DFT results

| Crystal | Case | Method | Remark | Result |
|---|---|---|---|---|
| layer of ethylbenzene adsorbed on the Mo(111) surface | 1.55 nm² cell, PhEt: ethylbenzene | r2SCAN+rVV10//rev-vdW-DF2 | not checked against measurements; lies above a mixture of thinner and denser layers in rev-vdW-DF2 | integral adsorption energy per adsorbate at 1.3 nm⁻² (negative if bound) -2.44 eV |
| CH$_{2}$CHCHCH$_{2}$/Ru(0001) | cell cross-section 1.02 nm^2 | optB88-vdW//rev-vdW-DF2 | - | integral adsorption energy per adsorbate at 1.0 nm⁻² (negative if bound) -2.26 eV; integral adsorption energy per adsorbate at 2.0 nm⁻² (negative if bound) -2.17 eV; integral adsorption energy per adsorbate at 2.9 nm⁻² (negative if bound) -2.12 eV; integral adsorption energy per adsorbate at 3.9 nm⁻² (negative if bound) -1.70 eV |
| 1,3-CHD/Rh(111) | 1.57 nm² cell, chd: 1,3-cyclohexadiene | rev-vdW-DF2 | not checked against measurements; at best metastable in rev-vdW-DF2; a forced packing, past saturation | integral adsorption energy per adsorbate at 4.5 nm⁻² (negative if bound) -0.67 eV |